Simulation summary

compound, space group, case, functional, remark, isotropic ⁷³Ge hyperfine coupling a [MHz], axial ⁷³Ge hyperfine coupling b (A∥ = a + 2b) [MHz]
rutile GeO2, #136, "O monovacancy neighboring Si replacing Ge, charge +1, spin 1/2, about C2v symmetry, nucleus: Ge with 5 O at 1.83 to 1.90 Å, with the most spin, mean of 2 alike", r2SCAN on HSE06 geometries, this charge is never the stable one; the isotropic part lacks core polarization, -215, -7.00
Ge, -, "Cu on a lattice site, at the measured lattice, charge -2, spin 1/2, about Cs symmetry, nucleus: Ge with 1 Cu at 2.35 Å and 3 Ge at 2.44 to 2.46 Å, with the most spin", DD-PBE0 on HSE06 geometries, probably depends on the cell's size; sensitive to the k-mesh; the isotropic part lacks core polarization, -67.3, -7.47